Computed values

With binary-encounter-Bethe (BEB) theory on G0W0 levels//ωB97X-D3(BJ), we obtain for gaseous YH(OiPr)2 (name: hydridodiisopropoxoyttrium) (remark: not checked against measurements) an electron-impact TICS at 10 eV of 0.285 Å², an electron-impact TICS at 12 eV of 1.49 Å², an electron-impact TICS at 15 eV of 4.19 Å², an electron-impact TICS at 20 eV of 10.0 Å², an electron-impact TICS at 30 eV of 18.2 Å² and an electron-impact TICS at 50 eV of 25.0 Å². Calculations on gaseous tBuNH2 (name: tert-butylamine) with binary-encounter-Bethe (BEB) theory on G0W0 levels//ωB97X-D3(BJ) (remark: not checked against measurements) yield an electron-impact TICS at 10 eV of 0.0589 Å², an electron-impact TICS at 12 eV of 0.319 Å², an electron-impact TICS at 15 eV of 1.59 Å², an electron-impact TICS at 20 eV of 4.83 Å², an electron-impact TICS at 30 eV of 9.67 Å² and an electron-impact TICS at 50 eV of 13.7 Å². With binary-encounter-Bethe (BEB) theory on G0W0 levels//ωB97X-D3(BJ), we obtain for gaseous MoBr3 (name: molybdenum tribromide) (remark: not checked against measurements) an electron-impact TICS at 10 eV of 0.156 Å², an electron-impact TICS at 12 eV of 0.989 Å², an electron-impact TICS at 15 eV of 4.23 Å², an electron-impact TICS at 20 eV of 8.88 Å², an electron-impact TICS at 30 eV of 14.2 Å² and an electron-impact TICS at 50 eV of 17.7 Å². With binary-encounter-Bethe (BEB) theory on Hartree-Fock orbitals with an ωB97M-V threshold, we obtain for gaseous BH2(NiPr2) (name: (diisopropylamino)borane) (remark: not checked against measurements) an electron-impact TICS at 10 eV of 0.120 Å², an electron-impact TICS at 12 eV of 0.404 Å², an electron-impact TICS at 15 eV of 1.76 Å², an electron-impact TICS at 20 eV of 6.09 Å², an electron-impact TICS at 30 eV of 12.8 Å² and an electron-impact TICS at 50 eV of 18.7 Å². With binary-encounter-Bethe (BEB) theory on G0W0 levels//ωB97X-D3(BJ), we obtain for gaseous MoO2(OMe) (name: methoxodioxomolybdenum) (remark: not checked against measurements) an electron-impact TICS at 10 eV of 0.0654 Å², an electron-impact TICS at 12 eV of 0.299 Å², an electron-impact TICS at 15 eV of 1.44 Å², an electron-impact TICS at 20 eV of 3.96 Å², an electron-impact TICS at 30 eV of 7.70 Å² and an electron-impact TICS at 50 eV of 11.1 Å². With binary-encounter-Bethe (BEB) theory on Hartree-Fock orbitals with an ωB97M-V threshold, we obtain for gaseous ScCl2(NHtBu) (name: (tert-butylamido)dichloroscandium) (remark: not checked against measurements) an electron-impact TICS at 10 eV of 0.118 Å², an electron-impact TICS at 12 eV of 0.404 Å², an electron-impact TICS at 15 eV of 2.49 Å², an electron-impact TICS at 20 eV of 7.54 Å², an electron-impact TICS at 30 eV of 14.6 Å² and an electron-impact TICS at 50 eV of 20.5 Å². Calculations on gaseous TeH (name: tellurium monohydride) with binary-encounter-Bethe (BEB) theory on G0W0 levels//ωB97X-D3(BJ) (remark: not checked against measurements) yield an electron-impact TICS at 10 eV of 0.374 Å², an electron-impact TICS at 12 eV of 1.17 Å², an electron-impact TICS at 15 eV of 2.42 Å², an electron-impact TICS at 20 eV of 3.95 Å², an electron-impact TICS at 30 eV of 5.61 Å² and an electron-impact TICS at 50 eV of 6.27 Å². Calculations on gaseous IrClBr (name: bromochloroiridium) with binary-encounter-Bethe (BEB) theory on G0W0 levels//ωB97X-D3(BJ) (remark: not checked against measurements) yield an electron-impact TICS at 10 eV of 0.0147 Å², an electron-impact TICS at 12 eV of 0.527 Å², an electron-impact TICS at 15 eV of 2.61 Å², an electron-impact TICS at 20 eV of 6.01 Å², an electron-impact TICS at 30 eV of 10.1 Å² and an electron-impact TICS at 50 eV of 13.1 Å². Calculations on gaseous MgCp(OtBu) (name: (tert-butoxo)(cyclopentadienyl)magnesium) with binary-encounter-Bethe (BEB) theory on Hartree-Fock orbitals with an ωB97M-V threshold (remark: not checked against measurements) yield an electron-impact TICS at 10 eV of 0.674 Å², an electron-impact TICS at 12 eV of 1.95 Å², an electron-impact TICS at 15 eV of 4.20 Å², an electron-impact TICS at 20 eV of 9.64 Å², an electron-impact TICS at 30 eV of 17.7 Å² and an electron-impact TICS at 50 eV of 24.5 Å². Calculations on gaseous GeMe(NMe2) (name: (dimethylamido)(methyl)germanium) with binary-encounter-Bethe (BEB) theory on G0W0 levels//ωB97X-D3(BJ) (remark: not checked against measurements) yield an electron-impact TICS at 10 eV of 0.598 Å², an electron-impact TICS at 12 eV of 1.49 Å², an electron-impact TICS at 15 eV of 3.17 Å², an electron-impact TICS at 20 eV of 6.81 Å², an electron-impact TICS at 30 eV of 11.8 Å² and an electron-impact TICS at 50 eV of 15.4 Å². Calculations on gaseous GaH(OMe) (name: hydrido(methoxo)gallium) with binary-encounter-Bethe (BEB) theory on G0W0 levels//ωB97X-D3(BJ) (remark: not checked against measurements) yield an electron-impact TICS at 10 eV of 0.208 Å², an electron-impact TICS at 12 eV of 0.628 Å², an electron-impact TICS at 15 eV of 1.52 Å², an electron-impact TICS at 20 eV of 3.35 Å², an electron-impact TICS at 30 eV of 5.87 Å² and an electron-impact TICS at 50 eV of 8.08 Å². Calculations on gaseous RuH2(CO)2 (name: dicarbonyldihydridoruthenium) with binary-encounter-Bethe (BEB) theory on Hartree-Fock orbitals with an ωB97M-V threshold (remark: not checked against measurements) yield an electron-impact TICS at 10 eV of 0.331 Å², an electron-impact TICS at 12 eV of 0.924 Å², an electron-impact TICS at 15 eV of 2.28 Å² and an electron-impact TICS at 20 eV of 4.49 Å².